Calculated properties

compound  space group  method  volume-normalised absorption cross-section of a small spherical particle in water over 400–700 nm [μm²/μm³]  volume-normalised absorption cross-section of a small spherical particle in water over 700–1350 nm [μm²/μm³]
Sn4Sb2AsSe  Fmm2  r2SCAN+rVV10  9.8  3.7